Simulation summary

With GLLB-SC, we obtain for SnCd3Br8 (tin cadmium bromide) (No. 187) (remark: doubtful) an electron effective mass m* of 0.50 m_0.

With PBE+D3(BJ), we obtain for LiH4BiO4 (No. 10) an electron effective mass m* of 0.71 m_0.

Calculations on AlBaSiH (No. 156) ((0001) in-plane biaxial strain of -0.5%) with LDA (VWN) yield an electron effective mass m* of 0.28 m_0.

Calculations on YAgOS (No. 25) with DFT (PBEsol) yield an electron effective mass m* of 0.58 m_0.

With PBE+D3(BJ), we obtain for InAlO3 (indium aluminum oxide) (No. 160) an electron effective mass m* of 0.19 m_0.

With DFT (LDA), we obtain for high quartz (SiO2) (at a pressure of 2.5 GPa) an electron effective mass m* of 0.63 m_0. In experiments on SiO2 (amorphous), the electron mass is 0.5 m_e (film, tunnelling effective mass, thermally grown thin oxide, Fowler-Nordheim tunnelling).

Calculations on Pb2ZnSSe2 (Cm) with DFT (PBEsol) yield an electron effective mass m* of 0.31 m_0.

Calculations on a 2D sheet of SnSe (tin selenide) with DFT (PBEsol) (remark: doubtful) yield an electron effective mass m* of 0.13 m_0.

With optB88-vdW, we obtain for In2GaAl2P5 (indium gallium aluminum phosphide) (No. 8) ((100) in-plane biaxial strain of +1.5%) (remark: doubtful) an electron effective mass m* of 0.44 m_0.

Calculations on MgZn3O4 (magnesium zinc oxide) (No. 6) with DFT (LDA) yield an electron effective mass m* of 0.20 m_0.

Calculations on Sb3N5 (No. 63) with DFT (PBEsol) yield an electron effective mass m* of 0.10 m_0.

With optB86b-vdW, we obtain for cubic SnCsBr3 an electron effective mass m* of 0.12 m_0.